Simulation summary

[ωB97M-V/SMD//B3LYP-D4] second intermediate in the aqueous cleavage of the Hf-N bond of Hf(OH)3-NHHf(OH)3 (a cluster model of the oxidised surface of a nitride of Hf) by HF2⁻, 3 further explicit waters, etchant at 1 mol/L, a path on which the metal first binds the new group; at this point: with the bond whole and a new group other than water on the metal: Wiberg bond order (WBO) of the hafnium–nitrogen bond to the leaving group = 0.48, q_IAO(central Hf) = 1.78 e, leaving-nitrogen IAO charge = -1.00 e